DFT results

With PBEsol, we obtain for hexagonal PdS (palladium(II) sulfide) in P63/mmc, #194 (ε_biax = +2% in the (0001) plane) (remark: doubtful) a Fermi-surface average of v_F of 3.724 10⁵ m/s.